r2SCAN+rVV10 gives the (010) surface plane of Au2SnSe3 (Cc) (remark: perhaps lowered by a distortion) a γ_surf of 0.38 J/m².
DFT (r2SCAN) gives the (110) surface plane of Ag2MgSiS4 (I-4) a γ_surf of 0.62 J/m².